Simulation summary

Compound, Symmetry, Method, Mean atomic volume [Å3/atom]
Cu₂BeGeSe₄, No. 82, r2SCAN+rVV10, 20
La3CuO5, P63/mmc, r²SCAN, 17
Ti₂Si₅, No. 51, r²SCAN, 15
CrTe (chromium monotelluride), No. 194, r²SCAN, 24